compound, symmetry, system, functional, remark, result
Hf2TiN, P63/mmc, -, RPA@PBEsol, doubtful: it includes the strain energy of another functional's geometry, formation energy -0.9 eV atom⁻¹
MgLuY, I4mm, on the lattice of MgLaY, r2SCAN+rVV10, "doubtful: the average over energy may be far from the value at the Fermi level itself, and can even change the other way", average DOS within approximately ±0.2 eV of the Fermi level 1.422 states/eV per atom; mean Fermi velocity ⟨vF⟩ 2.414 10⁵ m/s